crystal; symmetry; functional; remark; energy of mixing from AgGaO2 and AgLaO2 in the R-3m structure [meV/atom]
Ga2LaAg3O6; C2/m; LDA; doubtful: it includes the strain energy of another functional's geometry; 85.28